skutterudite rhodium triphosphide, r²SCAN geometry by HSE06 (remark: its Fermi surface is small, so slight doping could change this greatly) => G/A (ballistic) across (001) 0.00719 ×10¹⁵ S/m², G/A (ballistic) across (110) 0.00718 ×10¹⁵ S/m², G/A (ballistic) across (111) 0.00724 ×10¹⁵ S/m²
α-yttrium dicarbide by HSE06 (remark: not checked against measurements) => G/A (ballistic) across (001) 0.819 ×10¹⁵ S/m², G/A (ballistic) across (100) 0.649 ×10¹⁵ S/m², G/A (ballistic) across (110) 0.601 ×10¹⁵ S/m², G/A (ballistic) across (101) 0.702 ×10¹⁵ S/m², G/A (ballistic) across (111) 0.642 ×10¹⁵ S/m², average Sharvin conductance per unit area over all plane orientations 0.698 ×10¹⁵ S/m²
InPtSr [Pnma], r2SCAN cell and atomic positions, with c > a > b by r2SCAN + spin-orbit coupling => G/A (ballistic) across (001) 0.260 ×10¹⁵ S/m², G/A (ballistic) across (100) 0.296 ×10¹⁵ S/m², G/A (ballistic) across (010) 0.490 ×10¹⁵ S/m², G/A (ballistic) across (110) 0.458 ×10¹⁵ S/m², G/A (ballistic) across (101) 0.287 ×10¹⁵ S/m², G/A (ballistic) across (011) 0.449 ×10¹⁵ S/m²
C36 Laves phase Cr2Ti, r²SCAN geometry by HSE06 => G/A (ballistic) across (0001) 0.396 ×10¹⁵ S/m², G/A (ballistic) across (10-10) 0.471 ×10¹⁵ S/m², G/A (ballistic) across (11-20) 0.471 ×10¹⁵ S/m², G/A (ballistic) across (10-11) 0.473 ×10¹⁵ S/m²
Zr3Al2 [P42/mnm], r2SCAN structure by PBEsol => G/A (ballistic) across (001) 0.585 ×10¹⁵ S/m², G/A (ballistic) across (100) 0.320 ×10¹⁵ S/m², G/A (ballistic) across (110) 0.313 ×10¹⁵ S/m², G/A (ballistic) across (101) 0.504 ×10¹⁵ S/m², G/A (ballistic) across (111) 0.458 ×10¹⁵ S/m²
orthorhombic ruthenium diboride, r²SCAN geometry, a < c < b setting by HSE06 => G/A (ballistic) across (111) 0.306 ×10¹⁵ S/m²
LuPdAl [P-62m], r2SCAN structure by r2SCAN => G/A (ballistic) across (0001) 0.740 ×10¹⁵ S/m², G/A (ballistic) across (10-10) 0.435 ×10¹⁵ S/m², G/A (ballistic) across (11-20) 0.441 ×10¹⁵ S/m², G/A (ballistic) across (10-11) 0.736 ×10¹⁵ S/m²
Rh3Y [P63/mmc], r²SCAN geometry by r2SCAN + spin-orbit coupling => G/A (ballistic) across (0001) 0.413 ×10¹⁵ S/m², G/A (ballistic) across (10-10) 0.571 ×10¹⁵ S/m², G/A (ballistic) across (11-20) 0.594 ×10¹⁵ S/m², G/A (ballistic) across (10-11) 0.571 ×10¹⁵ S/m²